1. SrCaAuZn [No. 38]: r2SCAN shortest Au–Zn bond length 2.67 Å, shortest Ca–Au bond length 3.15 Å, shortest Sr–Zn bond length 3.27 Å